DFT results

- InGaZnO$_4$ (amorphous, quench rate = 270 K/ps), Zn atom (neighbours O at 1.86, 1.87, 1.94 and 2.34 Å; nearest metal In at 3.03 Å), defect-free quenched configuration #8: r2SCAN ΔSCF (remark: not checked against measurements; a learned potential made the glass) core-level Zn 2p binding-energy shift (relative to its element's mean in the defect-free film) -0.12 eV
- methyl-functionalized amorphous SiO$_2$ (model of SiOCH) with 2.8 Si-CH$_3$/nm² and 1.4 OH/nm², reaction O-H* + Hf(NMe2)4 → O-Hf(NMe2)3* + HNMe2 (Hf(NMe2)4 = tetrakis(dimethylamido)hafnium) at a full inhibitor layer of (dimethylamino)trimethylsilane (bound by SiMe3(NMe2) + H* → SiC3H9* + C2H7N; 0.7 per nm²), 10 Pa gas pressure, 1.45 nm² cell: transition-state theory on optB88-vdW//r2SCAN+rVV10 (remark: not checked against measurements; from a constrained structure, not a true saddle; one patch of a glass that a learned potential made; the slab may have a lower form; the top may be a constrained point on the way into the layer; with estimated vibrations) log10 of the net rate per site in s⁻¹, ignoring competing reactions (150 °C) 0.5, log10 of the net rate per site in s⁻¹, ignoring competing reactions (250 °C) -0.7, log10 of the net rate per site in s⁻¹, ignoring competing reactions (350 °C) -1.4